{"compound": "SiSn", "space_group": "Cm", "method": "MS2", "remark": "doubtful: it includes the strain energy of another functional's geometry", "E_f [eV/atom]": 0.40}
{"compound": "MnFeNi6", "space_group": "P4/mmm, #123", "system": "+3.6% biaxial strain in the (110) plane", "method": "PBEsol", "cell parameter a [angstrom]": 3.529, "lattice parameter c [angstrom]": 7.258, "density [g/cm^3]": 8.518, "mean NN distance [angstrom]": 2.426, "minimum first-shell coordination distance d_min of Ni [angstrom]": 2.426, "longest center-to-vertex distance in the Ni coordination polyhedron [angstrom]": 2.563}
{"compound": "LaRu2Si2", "space_group": "I4/mmm, #139", "method": "PBEsol", "mean density of states in a window of roughly ±0.2 eV centred on EF [states/eV per atom]": 0.442}
{"compound": "K2LiFeH6", "space_group": "P4/mmm, #123", "method": "PBE", "mean density of states in a window of roughly ±0.2 eV centred on EF [states/eV per atom]": 0.527, "spin polarization ratio near the Fermi energy [%]": -80.72, "max. atomic spin moment ms [μB]": 2.388}
{"compound": "Ge3Sn3N8", "space_group": "R-3m", "system": "+2% biaxial strain in the (11-20) plane, other dimensions held", "method": "PBEsol", "mean NN distance [angstrom]": 2.006, "minimum first-shell coordination distance d_min of N [angstrom]": 1.910, "longest center-to-vertex distance in the N coordination polyhedron [angstrom]": 2.194}
{"compound": "chalcopyrite MgSiP2", "space_group": "I-42d", "system": "-1.5% biaxial strain in the (001) plane", "method": "PBE", "static dielectric constant κ": 11.0}
{"compound": "RbKDy2S4", "space_group": "C2/m, #12", "system": "-1% biaxial strain in the (001) plane", "method": "PBE", "magnetic moment [μ_B/atom]": 1.25}
{"compound": "ordered W0.5Mo0.5Si2", "space_group": "Cmme, #67", "method": "PBEsol", "E_f [eV/atom]": -0.53}
{"compound": "Sr2TaSnO6", "space_group": "P4/mmm, #123", "method": "r2SCAN", "E_f [eV/atom]": -2.76}
{"compound": "HfSi3C2Ge2", "space_group": "P3m1, #156", "system": "at 15 GPa", "method": "PBEsol", "mean density of states in a window of roughly ±0.2 eV centred on EF [states/eV per atom]": 0.260}
{"compound": "LiMnMo2O8", "space_group": "C2/c, #15", "method": "PBE+U", "volume per atom [Å³/atom]": 11.3}
{"compound": "RuAg", "space_group": "P4/mmm, #123", "method": "PBEsol", "minimum optical phonon frequency ω_min at the Γ point (imaginary modes negative) [cm⁻¹]": 130.2}